DFT results

Cu2 Ta1 Ti3 V6 (R3m, rhombohedral) was studied in SG4, where its mean density of states in a window of roughly ±0.4 eV centred on EF equals 1.210 states/eV per atom.
Al1 Nb1 (P4/nmm, tetragonal) was studied in r2SCAN+SOC, where its theoretical band-gap energy equals 0.0 eV.
Within MVS, a (110)-oriented Ag1 Ca2 surface (Pnma, orthorhombic) (slab thickness = 5.3 Å) (remark: doubtful) is found to have a mean density of states in a window of roughly ±0.2 eV centred on EF of 0.711 states/eV per atom.
A neutral sodium antisite on the potassium site (next to 4 As, 4 K and 3 Na) in As2 K3 Na2 Rb1 (P3m1, trigonal) (32-site supercell, all Δμ = 0 relative to the elemental phases) was studied in PET-OMat-S (machine-learned potential), where its formation energy equals 0.1 eV.
a (11-20)-oriented Al2 Ir1 Mg4 Pt1 surface (P-6m2, hexagonal) (slab thickness = 8.6 Å) was studied in DFT-r2SCAN, where its WF equals 4.2 eV.
Within DFT-PBEsol, arsenic replacing nickel in Ni1 Ti2 (Fd-3m, cubic) (1 of 8 replaced) is found to have a substitution energy E_sub of -1.1 eV.
Within DFT-r2SCAN, Ag5 In1 (R32, rhombohedral) is found to have a lattice constant a of 5.070 Å and a length of lattice vector c of 14.50 Å.
The neutral arsenic vacancy (next to 3 Ga and 1 In) in As2 Ga1 In6 Sb5 (Cm, monoclinic) (42-site supercell, all Δμ = 0 relative to the elemental phases) was studied in AM05 (remark: doubtful: it includes the strain energy of another functional's geometry), where its formation energy equals 1.8 eV.
A two-dimensional (2D) nanosheet of Ta2 Te3 was studied in DFT-PBEsol, where its WF equals 4.3 eV.
a (10-10)-oriented Ba1 O8 Ru1 V2 surface (P-3m1, trigonal) (slab thickness = 14.3 Å) was studied in HISS, where its largest local spin magnetic moment μ_spin equals 1.679 Bohr magnetons.
Sodium replacing magnesium in alpha-magnesium sesquicarbide (1 of 16 replaced) was studied in DFT-PBEsol (remark: doubtful: the moment doesn't fit the electron count, so bands are partly filled on this k-mesh), where its net magnetic moment of the simulation cell (spin only) equals 0.688 Bohr magnetons and its largest local spin magnetic moment μ_spin equals 0.036 Bohr magnetons.
The neutral antimony vacancy (next to 1 Al, 2 Ga and 1 In) in Al1 Ga2 In1 Sb4 (Amm2, orthorhombic) (32-site supercell, all Δμ = 0 relative to the elemental phases) was studied in r2SCAN+SOC (remark: doubtful: it includes the strain energy of another functional's geometry), where its formation energy equals 2.7 eV.
Within DFT-PBEsol, cobalt replacing titanium in Ti2AlC MAX phase (P6_3/mmc, hexagonal) (1 of 16 replaced) is found to have a substitution energy E_sub of 2.2 eV.
a (100)-oriented Ga2 In1 Sn1 surface (P4/nmm, tetragonal) (slab thickness = 7.4 Å) was studied in DFT (LDA) (remark: doubtful), where its mean density of states in a window of roughly ±0.2 eV centred on EF equals 0.336 states/eV per atom.
Within DFT-r2SCAN, Mg2 Mo4 Ni1 Rh5 (I4/mmm, tetragonal) is found to have an E_f of -0.2 eV atom⁻¹.
a (010)-oriented Hf5 Mg1 N6 surface (C2/m, monoclinic) (slab thickness = 9.5 Å) was studied in BEEF-vdW, where its WF equals 3.7 eV.